diffusion of the interstitial O along the (112)[1-10] symmetric tilt grain boundary in C11b WSi2 was studied in RPBE (remark: not checked against measurements; some host atoms leave their sites in the lowest form), where its segregation energy from the same defect in bulk WSi2 (negative if bound) equals -1.87 eV.